Computed values

When PbSnSSe (space group R3m) is calculated with HSE, the energy of formation is -0.48 eV/atom.